Calculated properties

Compound  Symmetry  Case  Method  Computed bandgap energy [eV]
Bi2TeSe3Cl8  P1  -  M06-HF  5.85
MgHgSe₂  Cm, no. 8  (010) surface, film thickness 8.6 Å  DFT (PBEsol)  1.43
BiSbSeTe₂  P2/m, no. 10  -  HSE06+D3  0.46
Cr₂C  R-3m, no. 166  (11-20) surface, film thickness 4.1 Å  HSE03  0.00
Cu2SiS3  -  (010) film, about 11 Å thick (on the ordered crystal's own axes)  HSEsol  1.20
Pb₃Sn₂Se₅  Immm, no. 71  (001) surface, film thickness 10.7 Å  HSE06 hybrid DFT  0.39
Sc₂SbSe  Pnma, no. 62  -  DFT-LDA  0.00
Ni2ZnAl2  P-3m1  (0001) surface, 14.6 Å film  DFT (PBEsol)  0.00
InAl₂NP₂  Imm2, no. 44  -  r2SCAN meta-GGA  1.30
ZrNi₂Ga  -  (110) film, around 8 angstroms thick, outermost gallium swapped out for aluminum  HSE03  0.00
Zn₄SSeTe₂  P-4m2, no. 115  -  r2SCANh  1.98
Mg₂CeSi₂  P4/mmm, no. 123  -  HSE06 hybrid DFT  0.00